Within BEEF-vdW, Si on the Al site (Si_{Al}) (site 4 of 6) in AgAl₆NiRu₂ (space group C2) (sublattice concentration 1/18) (remark: doubtful: it includes the strain energy of another functional's geometry) is found to have a substitution energy of 1.0 eV.

The (101̄1) face of S₃Sr₄ (space group R3̄m) (10.9 Å thick) was studied in DFT (LDA), where its work function equals 3.5 eV.

The (11-20) surface of ZrCuGa (space group P-6m2) (6.2 Å film) was studied in DFT (r2SCAN), where its density of states within about 0.2 eV of the Fermi level equals 0.698 states/eV per atom.

Within hybrid DFT (HSE06), Al on the Sn site (Al_{Sn}) (5-fold site) in PbSSeSn (space group Cm) (sublattice concentration 1/6) is found to have a theoretical widest gap near the Fermi level of 1.028 eV and a theoretical gap between filled and empty levels of 0.000 eV.